| compound | space group | theory | incompressibility [GPa] |
|---|---|---|---|
| Cs₃Ga₃Te₂S₄ | C2/c | r2SCAN+rVV10 | 17 |
| Ba₂Al₂Si₂O₈Te | R3̄ | r2SCAN | 56 |
| Ca₃C₁₆IBr | R3m | r2SCAN+rVV10 | 93 |
| HfZrRu2 | Fm-3m | r2SCAN | 201 |
| Cu₃Nb₇O₁₉ | P2₁ | r2SCAN+U | 162 |
| SnTa₄Nb₄O₂₁ | P2/c | r2SCAN | 126 |
| LiAlTa2Nb2O12 | C2/m | r2SCAN | 173 |
| CdMoTeO₆ (cadmium telluromolybdate) | P4̄2₁m | r2SCAN | 57 |